compound  space group  case  method  surface energy [J/m²]
rock-salt SnAs  Fm-3m  (210) surface  PBE  0.43